BaZrSnO5 in Pnma, orthorhombic; r2SCAN meta-GGA; net magnetic moment μ: 0.00 μ_B/atom
CoNi4GeTe2 in R3m, rhombohedral; r2SCAN meta-GGA (remark: the magnetic order is undecided); net magnetic moment μ: 0.00 μ_B/atom
N2S3Cl in Pbca, orthorhombic; r²SCAN+rVV10; net magnetic moment μ: 0.00 μ_B/atom
BaOs2O6 in Fm-3m; r2SCAN meta-GGA; net magnetic moment μ: 0.00 μ_B/atom
Cu2Ni3S4 in P-1; r²SCAN+rVV10; net magnetic moment μ: 0.00 μ_B/atom
Zn2CoO4 in I-42d, tetragonal; r²SCAN+U; net magnetic moment μ: 0.00 μ_B/atom
LaNbSe4 in P2, monoclinic; r²SCAN+rVV10; net magnetic moment μ: 0.00 μ_B/atom
LiMg8Mn2ScV3O15 in Cm, monoclinic; r²SCAN+U; net magnetic moment μ: 0.00 μ_B/atom
Ag4CdFe2TiO8 in C2/m, monoclinic; r2SCAN meta-GGA; net magnetic moment μ: 0.00 μ_B/atom
Y2RuO6 in P21/c, monoclinic; r2SCAN meta-GGA; net magnetic moment μ: 0.00 μ_B/atom
Ge2VS7 in C2/m, monoclinic; r²SCAN+rVV10; net magnetic moment μ: 0.00 μ_B/atom
HfNbFe3Rh in P4mm; r2SCAN meta-GGA (remark: the magnetic order is undecided); net magnetic moment μ: 0.00 μ_B/atom
SrBi2SiO6 in Cmc21; r2SCAN meta-GGA; net magnetic moment μ: 0.00 μ_B/atom
LiHgGa3Sb4 in P-43m, cubic; r²SCAN+rVV10; net magnetic moment μ: 0.00 μ_B/atom
NaWSi2 in Cmcm; r2SCAN meta-GGA; net magnetic moment μ: 0.00 μ_B/atom
Ac2NI3 in P-1; vdW-DF-cx; net magnetic moment μ: 0.00 μ_B/atom